Simulation summary

Calculations on diffusion of the interstitial O along the coincidence interface of RuAl(110) with Si-terminated 3C-SiC(111) (13:20 coincidence cell, rotation angle 16.1°, SiC strained by 0.8% and -1.3%) with r2SCAN (remark: this method missed its lab check; an idealized interface) yield a segregation energy from the same defect in bulk RuAl (negative if bound) of -2.63 eV.